Calculated properties

[r²SCAN] InGaZnO4 (amorphous, quench rate = 3 K/ps), O atom (bonded to 2 In and 1 Ga; 3.75 Å from the defect) at interstitial H (charge +1; as a hydroxyl; nearest metals Zn at 2.4 Å, Zn at 2.4 Å, In at 2.5 Å, Ga at 2.6 Å and Ga at 2.9 Å) (remark: not checked against measurements; a learned potential made the glass; includes a lasting rearrangement of the glass; without the cell's charged background, about 0.2 eV higher per unit of positive charge; with the core hole its sign may differ): O 1s XPS binding energy shift (initial-state approximation) referenced to the mean of all O sites in the defect-free film = -0.96 eV, ΔEB(O 1s, initial state) with respect to the same site in the defect-free cell = 0.14 eV